Simulation summary

Crystal & Space group & Case & Theory & Remark & Result & experimental value \\
\hline
NiAu2Zn3 & P4/mmm & - & HISS & - & mean density of states in a window of roughly ±0.4 eV centred on E_F 0.249 states/eV per atom & - \\
WP2 & #12 & - & HSEsol+SOC & - & mean density of states in a window of roughly ±0.4 eV centred on E_F 0.197 states/eV per atom & - \\
Ti2IrRhCo2Al2 & #115 & Nb on the Ti site (Nb(Ti)), substitution level 1/8 & DFT-PBEsol & - & substitutional energy 1.22 eV & - \\
MgLa2Zn4Si3 & #115 & Ni on the Zn site (Ni(Zn)) (site 3 of 3), 6.25% Ni doping & DFT (r2SCAN) & - & length of lattice vector a 4.240 Å; unit-cell edge length c 10.59 Å; doped-site bond distance d_avg, averaged over the 5 nearest neighbours 2.421 Å; atomic volume change ΔΩ/Ω_0 -0.977 % & - \\
NdTe & - & (001) slab, around 10 Å in thickness & PBEsol+SOC & - & largest on-site spin moment 3.265 Bohr magnetons; max. abs. orbital moment on a single atom 2.868 Bohr magnetons & - \\
Y2Pt2In3(0 0 1) & #12 & d_slab = 13.6 Å & DFT (r2SCAN) & - & specific surface energy 1.05 J/m2 & - \\
ordered Hf0.25Zr0.75PdGe & #6 & - & PET-OMat-S+D3(BJ) (machine-learned potential) & - & V/N 16.7 Å³ per atom & - \\
HfPdIn(10-10) & #189 & d_slab = 13.1 Å & DFT (LDA) & - & WF 4.14 eV & - \\
HfMo11Ge4 & #71 & close dopant pair & DFT (r2SCAN) & - & mean density of states in a window of roughly ±0.4 eV centred on E_F 0.466 states/eV per atom & - \\
cubic CaSiO3 perovskite & - & - & AFQMC & - & atomisation energy per atom 6.093 eV atom⁻¹ & - \\
LuNi(0 1 0) & #62 & d_slab = 6.0 Å & r²SCAN+rVV10 & - & specific surface energy 1.76 J/m2 & - \\
Sn2Ge5C & #6 & neutral H interstitial defect (H(i)), simulation box of 32 atoms & hybrid DFT (HSE06) & - & mean density of states in a window of roughly ±0.4 eV centred on E_F 0.132 states/eV per atom & - \\
SrRu2P2 & #139 & Cu on the Ru site (Cu(Ru)), substitution level 1/10 & DFT (r2SCAN) & - & length of lattice vector a 3.975 Å; unit-cell edge length c 11.71 Å; doped-site bond distance d_avg, averaged over the 4 nearest neighbours 2.391 Å; atomic volume change ΔΩ/Ω_0 0.558 % & - \\
HfFe2Ge & Fm-3m & - & hybrid DFT (HSE06) & - & calculated smallest valence-to-conduction band gap at the same k-point 1.746 eV & - \\
Y4Mg6Si3Ge & P1 & - & hybrid DFT (HSE06) & - & mean density of states in a window of roughly ±0.4 eV centred on E_F 0.395 states/eV per atom & - \\
CuAg3Ge2S6 & #1 & - & DFT (r2SCAN) & - & formation energy per atom -0.31 eV atom⁻¹ & - \\
CuAu-ordered CuInS2 & P-4m2 & Ru substituting for In, 1 in 8 & hybrid DFT (HSE06) & - & calculated largest E_g near the Fermi energy 0.770 eV; calculated energy gap between occupied and unoccupied states 0.770 eV; total spin moment per cell 1 Bohr magnetons; largest on-site spin moment 0.637 Bohr magnetons & undoped CuInS2 (tetragonal, I-42d): band gap 1.5 eV (direct) \\
Ti6PtSn & Pm-3 & - & PBEsol+SOC & - & mean density of states in a window of roughly ±0.4 eV centred on E_F 1.206 states/eV per atom & - \\
SrAuP(11-20) & #194 & d_slab = 4.3 Å & DFT-PBEsol & - & valence band maximum below the vacuum level 3.56 eV & - \\
ZrMo2B4 & Immm & - & DFT-PBEsol & - & compression modulus 294 GPa & - \\
Y3Ir2RhZn3 & #189 & - & PET-OMAD-S (machine-learned potential) & - & Hill shear modulus 41.46 GPa; Hill-averaged Young's modulus 111.0 GPa; elastic stiffness coefficient c11 161.2 GPa; elastic stiffness coefficient c12 79.18 GPa; elastic stiffness coefficient c13 99.50 GPa; elastic stiffness coefficient c33 155.8 GPa & - \\
Ge3P4 & #215 & B on the Ge site (B(Ge)), substitution level 1/24 & r²SCAN+SOC & - & substitutional energy 0.81 eV & - \\
Fe2Pd8Ag & C2/m & (100) surface, 6.6 Å film & PBEsol+SOC & - & specific surface energy 2.12 J/m2 & - \\
La2Pt3AgGe4 & #115 & neutral Pt vacancy (V(Pt)) (4-fold site), supercell size: 30 atoms, reference: pure elements & DFT (r2SCAN) & - & E_form 1.83 eV & - \\
YVO4 & I41/amd & - & hybrid DFT (HSE06) & - & conduction-band effective mass 1.09 m₀ & - \\
ordered GaP0.8As0.2(1 0 0) & #119 & d_slab = 5.8 Å & hybrid DFT (HSE06) & - & calculated smallest valence-to-conduction band gap at the same k-point 1.390 eV & GaP0.8As0.2 (alloy, F-43m): smallest direct gap 2.44 eV (polycrystal, 1e+17 carriers per cm³, 300 K, electroreflectance) \\
YPd5Al & #123 & Ag on the Pd site (Ag(Pd)) (12-fold site), substitution level 1/20 & AM05 & doubtful: it includes the strain energy of another functional's geometry & substitutional energy 0.39 eV & - \\
Mg2Pb3S3Se2 & R-3m & - & rSCAN & - & conduction-band effective mass 0.31 m₀ & - \\
RuIr & #8 & Pt on the Ru site (Pt(Ru)) (site 5 of 5), substitution level 1/15 & DFT (r2SCAN) & - & length of lattice vector a 16.58 Å; unit-cell parameter b 2.723 Å; unit-cell edge length c 6.412 Å; doped-site bond distance d_avg, averaged over the 12 nearest neighbours 2.732 Å; atomic volume change ΔΩ/Ω_0 0.458 % & - \\
NaGaGeS4 & #82 & Al on the Ge site (Al(Ge)), substitution level 1/4 & DFT (r2SCAN) & - & length of lattice vector a 6.211 Å; unit-cell edge length c 8.829 Å; doped-site bond distance d_avg, averaged over the 4 nearest neighbours 2.249 Å; atomic volume change ΔΩ/Ω_0 0.440 % & - \\
Pt2S2SeTe & P2/m & - & optB88-vdW & - & mean density of states in a window of roughly ±0.4 eV centred on E_F 0.237 states/eV per atom & - \\
Zn15In & #187 & Au on the Zn site (Au(Zn)) (site 3 of 5), substitution level 1/45 & DFT (r2SCAN) & - & length of lattice vector a 5.258 Å; unit-cell edge length c 10.30 Å; doped-site bond distance d_avg, averaged over the 12 nearest neighbours 2.779 Å; atomic volume change ΔΩ/Ω_0 0.128 % & - \\